Crystal; Symmetry; Case; Method; Result
1T-PtS2; P-3m1, No. 164; -; HSE06+D3; average electron effective mass 0.32 m0
orthorhombic CaZrO3; Pnma, No. 62; (010) in-plane biaxial strain of +2.4%; HSE06; calculated E_gap 5.50 eV